DFT results

At the DD-PBE0 on HSE06 geometries level, H(i)–B(Al) in 2H-aluminium nitride (charge 0, spin 1/2, about Cs symmetry, nucleus: Al with 4 N at 1.87 to 1.93 Å, 3.1 Å from the atom with the most spin, mean of 2 alike) (remark: this charge is never the stable one; the isotropic part lacks core polarization) shows an isotropic ²⁷Al hyperfine coupling a of 13.7 MHz and an axial ²⁷Al hyperfine coupling b (A∥ = a + 2b) of 1.11 MHz.
At the r2SCAN on HSE06 geometries level, H(i)–Zr(Al) in alpha-aluminum(III) oxide (charge -2, spin 1, about C3 symmetry, nucleus: Al with 6 O at 1.81 to 1.99 Å, 3.64 Å from the atom with the most spin, mean of 3 alike) (remark: the isotropic part lacks core polarization) shows an isotropic ²⁷Al hyperfine coupling a of 11.0 MHz and an axial ²⁷Al hyperfine coupling b (A∥ = a + 2b) of 0.56 MHz.